Sr2MoWO6 (P-1) / PET-MAD-S 1.6 (machine-learned potential) (remark: doubtful: the cell and its end members may not have kept one structure) / energy of mixing from SrMoO3 and SrWO3 in the C2/m structure: -22.39 meV/atom